DFT results

Q: What does r2SCAN on HSE06 geometries give for Bi on Ti's site in anatase TiO2 (space group I41/amd) (charge 0, spin 1/2, about D2d symmetry, nucleus: Ti with 6 O at 1.88 to 1.99 Å, 6.19 Å from the atom with the most spin, mean of 4 alike) (remark: this charge is never the stable one)?
A: The ⁴⁷Ti quadrupolar coupling constant is -10.4 MHz and the Voronoi spin population of the atom is 0.003 electrons.

Q: What does PBEsol on HSE06 geometries give for the point defect Cr_Ti in tetragonal TiSrO3 (space group I4/mcm, #140) (charge -1, spin 3/2, about C1 symmetry, nucleus: Ti with 6 O at 1.86 to 2.05 Å, 3.84 Å from the atom with the most spin, mean of 3 alike) (remark: not checked against measurements; some of the distortion may be the host's own; its structure isn't quite that of the measured centre)?
A: The ⁴⁷Ti quadrupolar coupling constant is 3.53 MHz.